Computed values

Q: What does r²SCAN give for La4CoBi (C2/m)?
A: The reflectance (450 nm) is 49 %, the reflectance (550 nm) is 50 %, the reflectance (633 nm) is 52 % and the reflectance (650 nm) is 53 %.

Task: estimate the r²SCAN result for Sc$_{6}$Sb$_{3}$As$_{2}$Te (C2/m).
Answer: interband ε2 (3 eV) 14 and interband ε2 (5 eV) 7.6

Q: What does r²SCAN give for tetragonal dysprosium orthoniobate?
A: The distance to the next valence band is 0.00 eV.

Task: estimate the r²SCAN result for the lanthanum aluminum uranium oxide LaAlUO$_{6}$ (P$\bar{3}$1c).
Answer: quadrupole coupling size (Al) 0.368 MHz, highest NQR line (Al) 0.111 MHz, field gradient Vzz (U) 39.9 ×10²¹ V/m², field gradient's asymmetry (U) 0.00, field gradient Vzz (O) -1.49 ×10²¹ V/m² and field gradient's asymmetry (O) 0.68

Task: estimate the r²SCAN result for intermetallic Ca$_{13}$Ga$_{14}$ (C2/m).
Answer: nearest neighbours (Ga–Ga) 2.56 Å and nearest neighbours (Ca–Ga) 3.03 Å

Task: estimate the r2SCAN+rVV10 result for intermetallic Sr$_{3}$AgBi$_{3}$ (C2/m).
Answer: resistivity times mean free path along worst axis 391 ×10⁻¹⁶ Ω m²

Task: estimate the r²SCAN result for PtCu2Ag (Cmmm).
Answer: calculated band gap 0.00 eV

Task: estimate the r²SCAN result for Ba$_{2}$(BO$_{3}$)Cl (P$\bar{3}$m1).
Answer: quadrupole coupling size (O) 3.07 MHz, highest NQR line (O) 0.838 MHz and field gradient Vzz (Cl) 0.00 ×10²¹ V/m²

Q: What does r²SCAN give for intermetallic HfRh$_{2}$Sn$_{2}$ (Pmmn)?
A: The electrons per atom (filled shells, Sn 5p) is 2.7 and the band centre from the Fermi level (filled shells, Sn 5p) is -3.61 eV.

Task: estimate the r2SCAN+rVV10 result for intermetallic Ba$_{2}$LaIn$_{2}$Bi$_{4}$ (C2/m).
Answer: reflectance (450 nm) 48 %, reflectance (550 nm) 46 %, reflectance (633 nm) 42 % and reflectance (650 nm) 42 %

Task: estimate the r²SCAN result for the lanthanum nickel tin nitride La$_{2}$NiSnN (P2$_{1}$/m).
Answer: electrons per atom (filled shells, La 5d) 1.8, band centre from the Fermi level (filled shells, La 5d) -2.19 eV, electrons per atom (filled shells, La 4f) 0.2, band centre from the Fermi level (filled shells, La 4f) -1.73 eV, electrons per atom (filled shells, Ni 3d) 8.8 and band centre from the Fermi level (filled shells, Ni 3d) -1.64 eV

Q: What does r²SCAN give for intermetallic La$_{2}$Y$_{3}$Rh$_{2}$ (C2/m)?
A: The resistivity times mean free path along worst axis is 24.1 ×10⁻¹⁶ Ω m² and the spin polarisation of current is -2 %.

Q: What does r²SCAN give for intermetallic LuIn$_{3}$ (Pm$\bar{3}$m)?
A: The reflectance (450 nm) is 70 %, the reflectance (550 nm) is 75 %, the reflectance (633 nm) is 72 % and the reflectance (650 nm) is 71 %.

Task: estimate the r²SCAN result for stannite-type copper zinc silicon selenide.
Answer: electrons per atom (filled shells, Cu 3d) 9.8, band centre from the valence band top (filled shells, Cu 3d) -1.92 eV, electrons per atom (filled shells, Zn 3d) 10, band centre from the valence band top (filled shells, Zn 3d) -7.55 eV, electrons per atom (filled shells, Si 3p) 2.2 and electrons per atom (filled shells, Se 4p) 4.8

Task: estimate the r²SCAN result for intermetallic Ba$_{8}$Pd$_{5}$Au (I$\bar{4}$).
Answer: elastic constant (C11) 48.5 GPa, elastic constant (C12) 14.4 GPa, elastic constant (C13) 15.4 GPa, elastic constant (C33) 49.1 GPa, elastic constant (C44) 8.1 GPa and elastic constant (C66) 7.3 GPa

Q: What does r2SCAN+rVV10 give for Sn$_{4}$SbTeSe$_{2}$ (P2/m)?
A: The reflectance (450 nm) is 70 %, the reflectance (550 nm) is 70 %, the reflectance (633 nm) is 70 % and the reflectance (650 nm) is 70 %.

Q: What does r²SCAN give for Zr5Pb3Si (P63/mcm)?
A: The bulk modulus is 109 GPa.

Q: What does r²SCAN give for Na3YNp2S6 (C2/m)?
A: The mean Bader charge (Na) is 0.87 e, the mean Bader charge (Y) is 2.02 e, the mean Bader charge (Np) is 1.88 e and the mean Bader charge (S) is -1.40 e.

Q: What does r2SCAN+rVV10 give for ZrGeTe$_{3}$Se (Cmc2$_{1}$)?
A: The nearest neighbours (Te–Se) is 2.55 Å, the nearest neighbours (Ge–Te) is 2.66 Å and the nearest neighbours (Zr–Se) is 2.79 Å.

Q: What does r²SCAN give for Ca2Ni5Si4 (Fmmm)?
A: The colour CIELAB (L*) is 73, the colour CIELAB (a*) is 3, the colour CIELAB (b*) is 2 and the colour CIELAB (C*) is 4.

Task: estimate the r²SCAN result for Li₄PtHgGe₂ (P4̄m2).
Answer: volume 15.0 Å³/atom

Task: estimate the r²SCAN result for the calcium plutonium oxide Ca$_{2}$PuO$_{5}$ (C2/c).
Answer: electron density of states mass 12 m_e, effective density of conduction states at 300 K 1.1e+21 per cm³, distance to the next conduction band of its spin 0.00 eV, hole density of states mass 31 m_e, effective density of valence states at 300 K 4.3e+21 per cm³ and distance to the next valence band of its spin 0.00 eV

Task: estimate the r²SCAN result for intermetallic TaRuGa (P$\bar{6}$2m).
Answer: bulk modulus 223 GPa

Task: estimate the r2SCAN+rVV10 result for the potassium mercury ruthenium chloride KHgRuCl$_{6}$ (P312).
Answer: nearest neighbours (Ru–Cl) 2.36 Å, nearest neighbours (Hg–Cl) 2.69 Å and nearest neighbours (K–Cl) 3.06 Å

Q: What does HSE06 give for Cs$_{6}$AuH$_{2}$Br$_{3}$ (C2/m)?
A: The calculated band gap is 3.60 eV.

Task: estimate the r²SCAN result for K$_{2}$MoAs$_{2}$O$_{9}$ (P2$_{1}$/c).
Answer: mean Bader basin volume (K) 20.7 Å³, mean Bader basin volume (Mo) 8.9 Å³, mean Bader basin volume (As) 7.8 Å³ and mean Bader basin volume (O) 17.0 Å³

Q: What does r²SCAN give for the lithium yttrium manganese sulfide LiY$_{2}$MnS$_{5}$ (Cmc2$_{1}$)?
A: The mean spins with what they induce (Mn) is 3.81 μB.

Q: What does r²SCAN give for Ti3Au4Al2 (P-3m1)?
A: The colour CIELAB (L*) is 76, the colour CIELAB (a*) is 3, the colour CIELAB (b*) is 2 and the colour CIELAB (C*) is 3.

Task: estimate the r²SCAN result for CuGaAl2 (P4/mmm).
Answer: states at the Fermi level 0.28 per eV per atom

Task: estimate the r²SCAN result for the hafnium zirconium indium carbide HfZr$_{2}$InC (P4/mmm).
Answer: field gradient Vzz (C) -0.06 ×10²¹ V/m² and field gradient's asymmetry (C) 0.00

Task: estimate the r²SCAN result for intermetallic La$_{2}$Ni$_{2}$Zn (Immm).
Answer: reflectance (450 nm) 57 %, reflectance (550 nm) 57 %, reflectance (633 nm) 56 % and reflectance (650 nm) 57 %

Q: What does r²SCAN give for the cesium sodium magnesium oxide CsNaMgO$_{2}$ (C2/c)?
A: The r2SCAN gap without the coupling is 3.91 eV.